SiH3N(CH3)2 adsorbed on Si-terminated tetragonal MoSi2(112) precovered with 8.1 Cl per nm², 1.24 nm² cell by rev-vdW-DF2 (remark: the surface itself rearranges; the layer has a lower arrangement that the search missed; may include a further rebuilding of the surface) => C–N bond length in the adsorbate 1.45 Å, N–Si bond length in the adsorbate 1.73 Å, max. Si-H bond length (adsorbate) 1.52 Å
non-crystalline InGaZnO4 formed by cooling at 3 kelvin per picosecond, O atom (neighbours Zn at 2.03 Å (which has 4 O), In at 2.16 Å (5 O), In at 2.17 Å (6 O), In at 2.31 Å (5 O)), pristine, quenched model 7, 1 eV broadening, energies calibrated against the measured ZnO peak by r2SCAN with a full core hole (remark: not checked against measurements; a learned potential made the glass) => maximum cross section σ_max of the sole O K-edge absorption peak 1.07 Mb
exchange reaction WOCl4(g) + GeH4(g) → WH(O)Cl3(g) + GeH3Cl(g) by ωB97X-D3(BJ) => 298 K reaction entropy at 1 bar 32.7 J/(mol K), ΔZPE of reaction 4.1 kJ mol⁻¹
vacancy of Mo beside O on Te's site in free-standing monolayer 2H-MoTe2 by rev-vdW-DF2 (remark: a lower bound, as the guest's own compounds aren't counted; not checked against measurements) => formation energy in charge state 0, Mo-rich conditions, with O in equilibrium with O2 gas 1.10 eV, formation energy in charge state 0, Te-rich conditions, with O in equilibrium with O2 gas 0.83 eV
α-AlF3(01-12), six-coordinated site, reaction Al(N2H4)2* + 3 F* → Al vacancy + AlF3(N2H4)2(g) at a top Al atom (originally bonded to 6 F), in-plane supercell area: 1.92 nm2 by rev-vdW-DF2//r2SCAN+rVV10 (remark: not checked against measurements; a state may be metastable) => E_des of the etch product 4.59 eV
rearranged bare monoclinic ZrO2(001) after adsorption of 11.2 HBr/nm², in-plane supercell area: 1.07 nm2 by RPBE//r2SCAN+rVV10 (remark: a rebuilt layer, which a real surface needn't reach) => ΔV_vac relative to the unmodified surface, referenced to the bulk-like potential in the slab interior 0.99 eV
α-quartz SiO2, pair made of an oxygen vacancy defect and a sulfur-for-oxygen substitution, lowest-energy structure taken separately for each charge by HSE (remark: not checked against measurements) => relaxation volume ΔV_rel of the 0 charge state 10.2 Å3, slope of the defect formation energy versus biaxial strain in the (001) plane (tensile positive) for charge state 0 -40 meV/%, minimum ∂E_form/∂ε over orientations, uniaxial tension along [100] with lateral relaxation, charge state 0 -62 meV/%, strain derivative of the defect formation energy for uniaxial stress along [100] (tensile strain positive), charge state 0, maximum over defect orientations 20 meV/%
Nb3Al intermetallic (Pm-3n, no. 223), substrate-free layer, 0.64 nm thick, parallel to the (111) plane, 9-atomic-layer slab, Al termination on both surfaces, 300 K, current ∥ [1-21] by r²SCAN (remark: not checked against measurements) => ballistic conductance per unit width at E − EF = -0.2 eV 3.60 G₀/nm, ballistic conductance per unit width at E − EF = -0.1 eV 3.32 G₀/nm, ballistic conductance per unit width at E − EF = +0.1 eV 2.44 G₀/nm, ballistic conductance per unit width at E − EF = +0.2 eV 2.28 G₀/nm
a-In–Ga–Zn–O with cation ratio In:Ga:Zn = 4:1:1, O atom (bonded to 1 In and 2 Zn at 1.88 to 2.07 Å), defect-free, melt-quenched sample 7 by r2SCAN with semicore states (remark: such values missed their lab check; a learned potential made the glass) => ¹⁷O quadrupolar coupling constant C_Q 5.30 MHz
reactant complex of the gas-phase abstraction Si(CH3)3(N(CH3)2) + O → Si(CH2)(CH3)2(N(CH3)2) + OH, S = 1 by r2SCAN-D4//ωB97X-D3(BJ) (remark: not checked against measurements) => enthalpy relative to the separated reactants at 298 K -62.8 kJ mol⁻¹
4H-SiC, pair made of interstitial oxygen and a silicon vacancy defect, Si_h site, net magnetic moment 1 μB when the charge is +1 and 0 μB when it is 0 by r²SCAN (remark: the same atoms are lower as another defect; the spin is unsure; may be a broken-symmetry spin state) => mass-weighted displacement ΔQ between charge states +1 and 0 2.44 amu^½ Å, ΔR_max between charge states +1 and 0 0.39 Å
HCOOH* → HCO* + OH* on C2H5-precovered Ru(10-15) (5.9 C2H5/nm²), periodic surface cell of 1.35 square nanometres by harmonic transition-state theory on r2SCAN+rVV10//rev-vdW-DF2 (remark: the same calculation in rev-vdW-DF2 missed its lab check on clean surfaces' barriers; the layer has a lower arrangement that the search missed; the barrier may be too high, as the path starts above the reactants' lowest state; the layer rearranges into a higher form than its reference, and a lower one may exist; the search may have missed a lower arrangement of the layer; any barrier to entering the layer is left out) => log10 of the reactive sticking probability at 300 °C, assuming no blocking by the layer -5.0